Calculations on TaPt₂ (space group Immm, No. 71) with DFT-HSE06 yield a density of states N(E) averaged over approximately E_F ± 0.2 eV of 0.419 states/eV per atom and a mean Fermi velocity ⟨v_F⟩ of 7.422 10⁵ m/s.
With rev-vdW-DF2, we obtain for Rh₂InSn₃ (space group Fmm2, No. 42) a density of states N(E) averaged over approximately E_F ± 0.2 eV of 0.459 states/eV per atom.